Calculated properties

| crystal | space group | system | method | work function [eV] |
|---|---|---|---|---|
| NiPdSi2 | P21 | (100) surface, 9.0 Å film | PBEsol | 4.98 |
| Ta₄InTe₄Se₄ | F4̄3m | (001) surface, 11.2 Å thick layer | r2SCAN | 4.72 |